First-principles data

With rev-vdW-DF2, we obtain for Pt₃Se₄Te₂ (space group P3m1) a unit-cell parameter a of 3.892 Å and a cell length c of 15.04 Å.
With DFT-PBEsol, we obtain for SnBi₂CoO₆ (space group R3) a unit-cell parameter a of 5.696 Å and a cell length c of 13.95 Å.
With DFT-PBEsol, we obtain for Ga₄In₃P₇ (space group P1) a unit-cell parameter a of 3.970 Å, a b lattice parameter of 6.880 Å and a cell length c of 11.96 Å.
When SrB6 (Pm-3m) is measured, a = 4.193 Å and the density is 3.39 g/cm³ (288 K). Calculations on strontium boride (space group Pm-3m) with DFT-PBEsol yield a unit-cell parameter a of 4.173 Å, a crystal density of 3.485 g/cm^3, a mean distance to the closest neighbouring atom of 1.887 Å and a shortest nearest-neighbor distance of 1.690 Å.
In experiments on Ge (diamond, Fd-3m), the density is 5.3 g/cm³ (300 K). With DFT-r2SCAN, we obtain for R8 germanium a unit-cell parameter a of 9.888 Å, a cell length c of 5.909 Å, a crystal density of 5.785 g/cm^3, a mean distance to the closest neighbouring atom of 2.465 Å and an avg. distance from Ge to its 4 NNs of 2.491 Å.
With DFT-PBEsol, we obtain for nitrogen-site oxygen (O_{N}) (site 2 of 8) in Ge₂SiN₄ (space group Pm) (O doping level: 12.5%) a unit-cell parameter a of 8.027 Å, a b lattice parameter of 3.026 Å, a cell length c of 8.252 Å, a doped-site bond distance d_avg, averaged over the 3 nearest neighbours of 1.997 Å and a change in average atomic volume of 3.391 %.
Calculations on NiCoGe₂Si₂ (space group R-3m) with DFT-PBEsol yield a unit-cell parameter a of 3.862 Å, a cell length c of 19.09 Å, a crystal density of 6.447 g/cm^3, a mean distance to the closest neighbouring atom of 2.339 Å and a shortest nearest-neighbor distance of 2.321 Å.
Experiment gives TaSi2 (P6222) a = 4.773, c = 6.552 Å (CrSi2 type) and a density of 9.14 g/cm³ (given as specific gravity). Calculations on C40 tantalum disilicide (space group P6₂22) with DFT-PBE yield a unit-cell parameter a of 4.807 Å, a cell length c of 6.594 Å, a crystal density of 8.952 g/cm^3, a mean distance to the closest neighbouring atom of 2.583 Å and a shortest nearest-neighbor distance of 2.565 Å.
With DFT-PBE, we obtain for Pb₃CdRh₂ (space group Fmm2) a unit-cell parameter a of 5.863 Å, a b lattice parameter of 9.596 Å, a cell length c of 9.412 Å, a crystal density of 11.79 g/cm^3, a mean distance to the closest neighbouring atom of 2.879 Å and an avg. distance from Pb to its 15 NNs of 3.360 Å.
Calculations on Co9Cu (space group Amm2) with DFT-PBE yield a unit-cell parameter a of 4.045 Å, a b lattice parameter of 12.51 Å, a cell length c of 4.330 Å, a crystal density of 9.006 g/cm^3, a mean distance to the closest neighbouring atom of 2.479 Å and a shortest nearest-neighbor distance of 2.475 Å.
With DFT-r2SCAN, we obtain for TaHf₂C₃ (space group Immm) a unit-cell parameter a of 3.231 Å, a b lattice parameter of 4.566 Å and a cell length c of 9.707 Å.
In the lab, MgTe (phase not stated) shows a density of 3.86 g/cm³ (hexagonal). Calculations on magnesium telluride (space group P6₃mc) with DFT-PBE yield a unit-cell parameter a of 4.605 Å, a cell length c of 15.01 Å, a crystal density of 3.660 g/cm^3, a mean distance to the closest neighbouring atom of 2.817 Å and a shortest nearest-neighbor distance of 2.815 Å.
Calculations on indium-site lead (Pb_{In}) (site 3 of 3) in AlGaIn₃P₅ (space group R3m) (Pb doping level: 11.1%) with DFT-PBEsol yield a unit-cell parameter a of 4.059 Å, a cell length c of 49.77 Å, a doped-site bond distance d_avg, averaged over the 4 nearest neighbours of 2.648 Å and a change in average atomic volume of 1.573 %.
With DFT-PBEsol, we obtain for zinc-site indium (In_{Zn}) (site 2 of 2) in Zn₂CdMgO₄ (space group Pm) (In doping level: 25%) a unit-cell parameter a of 5.494 Å, a b lattice parameter of 3.359 Å, a cell length c of 5.848 Å, a doped-site bond distance d_avg, averaged over the 4 nearest neighbours of 2.094 Å and a change in average atomic volume of 4.817 %.
With DFT-r2SCAN, we obtain for CaBi2O4 (space group Imma) a unit-cell parameter a of 6.878 Å, a b lattice parameter of 7.074 Å and a cell length c of 9.811 Å.
With DFT-PBEsol, we obtain for aluminum-site lead (Pb_{Al}) (next to 4 Al and 10 Li) in Al₄Li₅ (space group P-3m1) (substituted fraction x = 1/16) a unit-cell parameter a of 4.462 Å, a cell length c of 8.414 Å, a doped-site bond distance d_avg, averaged over the 14 nearest neighbours of 2.993 Å and a change in average atomic volume of 2.313 %.
Calculations on oxygen-site phosphorus (P_{O}) in body-centered tetragonal zinc(II) oxide (substituted fraction x = 1/16) with DFT-PBEsol yield a unit-cell parameter a of 5.562 Å, a cell length c of 3.294 Å, a doped-site bond distance d_avg, averaged over the 4 nearest neighbours of 2.251 Å and a change in average atomic volume of 3.259 %.
Experimentally, InSe (P63/mmc) has a = 4, c = 16.62 Å (β, exfoliated flakes, X-ray diffraction) and a density of 5.55 g/cm³ (hexagonal). Calculations on beta-indium(II) selenide with r2SCAN+D3(BJ) yield a unit-cell parameter a of 4.021 Å, a cell length c of 16.95 Å, a crystal density of 5.422 g/cm^3, a mean distance to the closest neighbouring atom of 2.643 Å and an average spacing between adjacent layers of 8.477 Å.
With DFT-PBE, we obtain for antimony-site selenium (Se_{Sb}) (next to 4 In) in AlIn₄N₂Sb₃ (space group Cm) (substituted fraction x = 1/9) a unit-cell parameter a of 7.170 Å, a b lattice parameter of 4.140 Å, a cell length c of 17.74 Å, a doped-site bond distance d_avg, averaged over the 4 nearest neighbours of 2.740 Å and a change in average atomic volume of -0.590 %.
Calculations on oxygen-site nitrogen (N_{O}) (4-fold site) in ordered Sn₀.₅Si₀.₅O₂ (space group Cmmm) (N doping level: 25%) with DFT-r2SCAN yield a unit-cell parameter a of 6.293 Å, a b lattice parameter of 6.528 Å, a cell length c of 2.991 Å, a doped-site bond distance d_avg, averaged over the 4 nearest neighbours of 2.063 Å and a change in average atomic volume of 3.637 %.
Calculations on TaNb3S8 (space group P2/m) with PBE+D3(BJ) yield a unit-cell parameter a of 5.754 Å, a b lattice parameter of 3.325 Å and a cell length c of 12.04 Å.
As measured, Cs2PbCl6 (Fm-3m) has a = 10.44 Å (K2PtCl6 type (J1_1)). Calculations on vacancy-ordered double perovskite Cs2PbCl6 (space group Fm-3m) with DFT-PBE yield a unit-cell parameter a of 10.82 Å.
With DFT-PBEsol, we obtain for ordered Cd₀.₅Zn₀.₅Te (space group I-42d) a unit-cell parameter a of 6.295 Å, a cell length c of 12.47 Å, a crystal density of 5.818 g/cm^3, a mean distance to the closest neighbouring atom of 2.677 Å and a shortest nearest-neighbor distance of 2.633 Å.
With DFT-PBEsol, we obtain for CrKAs₂S₇ (space group C2) a unit-cell parameter a of 8.861 Å, a b lattice parameter of 9.795 Å and a cell length c of 6.339 Å.
Calculations on Sb substituting for Pt in PtPdS4 (space group P2/m) (1 in 4) with rev-vdW-DF2 yield a unit-cell parameter a of 4.893 Å, a b lattice parameter of 3.595 Å, a cell length c of 6.234 Å, a doped-site bond distance d_avg, averaged over the 6 nearest neighbours of 2.556 Å and a change in average atomic volume of 4.088 %.
With DFT-PBEsol, we obtain for Cl substituting for S (site 2 of 7) in Zn8S7Se (space group P3m1) (14.3% Cl) a unit-cell parameter a of 3.817 Å, a cell length c of 25.86 Å, a doped-site bond distance d_avg, averaged over the 4 nearest neighbours of 2.625 Å and a change in average atomic volume of 3.910 %.
Calculations on Ta substituting for Mo in 2H-MoS2 (space group P63/mmc) (1 in 8) with PBE+D3(BJ) yield a unit-cell parameter a of 3.176 Å, a cell length c of 11.92 Å, a doped-site bond distance d_avg, averaged over the 6 nearest neighbours of 2.430 Å and a change in average atomic volume of 0.482 %.
When SiO2 (P3221) is measured, a = 4.9, c = 5.397 Å (α-quartz, single crystal) and the density is 2.65 g/cm³ (β-quartz (low-temperature, trigonal), 298 K). With DFT-PBEsol, we obtain for α-quartz silicon dioxide (space group P3₂21) a unit-cell parameter a of 4.951 Å, a cell length c of 5.452 Å, a crystal density of 2.587 g/cm^3, a mean distance to the closest neighbouring atom of 1.630 Å and a shortest nearest-neighbor distance of 1.630 Å.
Calculations on gallium-site indium (In_{Ga}) (next to 1 As and 3 P) in AlGa₂P₂As (space group P3m1) (substituted fraction x = 1/8) with DFT (LDA) yield a unit-cell parameter a of 3.903 Å, a cell length c of 9.544 Å, a doped-site bond distance d_avg, averaged over the 4 nearest neighbours of 2.512 Å and a change in average atomic volume of 1.973 %.
Calculations on Ti substituting for Hf in HfN (space group Fm-3m) (1 in 16) with DFT (LDA) yield a unit-cell parameter a of 4.433 Å, a doped-site bond distance d_avg, averaged over the 6 nearest neighbours of 2.202 Å and a change in average atomic volume of -0.875 %.
Calculations on Al₂Ga₃InSb₆ (space group P3m1) with DFT-PBEsol yield a unit-cell parameter a of 4.386 Å and a cell length c of 21.50 Å.
Experimentally, TiN (NaCl (B1) type, Fm-3m) has a density of 5.398 g/cm³ (298 K, theoretical density). With DFT-PBEsol, we obtain for TiN (space group I4/mmm) a unit-cell parameter a of 2.975 Å, a cell length c of 4.203 Å, a crystal density of 5.523 g/cm^3, a mean distance to the closest neighbouring atom of 2.102 Å and an avg. distance from N to its 6 NNs of 2.103 Å.